First-principles data

Ag4AuSn in C2, -1.2% uniaxial strain along [001] by DFT-LDA → average DOS within approximately ±0.2 eV of the Fermi level 0.254 states/eV per atom, E(ε) − E(0) 0.893 meV atom⁻¹, applied uniaxial stress (σ > 0 for tension) -1.298 GPa
tetragonal Si₇C in P4̄m2, tetragonal, biaxial ε_∥ = -0.8%, (110) plane by mBEEF → average DOS within approximately ±0.2 eV of the Fermi level 0.021 states/eV per atom, E(ε) − E(0) 1.594 meV atom⁻¹, mean in-plane stress (negative in compression) -1.830 GPa
V2NbC2 in C2/c by GGA-PBEsol → average DOS within approximately ±0.2 eV of the Fermi level 0.548 states/eV per atom, Hill shear modulus 134.2 GPa, aggregate Young's modulus Y (VRH) 338.0 GPa, ν_H 0.259, speed of sound (longitudinal, polycrystalline) 7.894 km/s, shear sound speed (polycrystalline) 4.503 km/s
orthorhombic NiSi in Pmmn, orthorhombic, shear strain of +2.25% between the [001] and [010] directions by r2SCAN meta-GGA → average DOS within approximately ±0.2 eV of the Fermi level 0.258 states/eV per atom, mean carrier speed at the Fermi energy 5.995 10⁵ m/s, E(ε) − E(0) 2.469 meV atom⁻¹, shear stress τ 3.106 GPa
Zr3Ta3SiAs2 in P-62m by GGA-PBEsol → average DOS within approximately ±0.2 eV of the Fermi level 1.081 states/eV per atom
orthorhombic WAlO₄ in Cmmm, orthorhombic, biaxial ε_∥ = +1%, (001) plane by DFT-LDA → average DOS within approximately ±0.2 eV of the Fermi level 0.223 states/eV per atom, E(ε) − E(0) 3.031 meV atom⁻¹, mean in-plane stress (negative in compression) 5.323 GPa
tetragonal AuB in P4/nmm, tetragonal by TM → average DOS within approximately ±0.2 eV of the Fermi level 0.340 states/eV per atom, mean carrier speed at the Fermi energy 6.286 10⁵ m/s
Ti3Ir2Pt in P4/mmm, +2.4% biaxial strain in the (001) plane by HISS+SOC → average DOS within approximately ±0.2 eV of the Fermi level 0.710 states/eV per atom, E(ε) − E(0) 23.83 meV atom⁻¹, mean in-plane stress (negative in compression) 7.848 GPa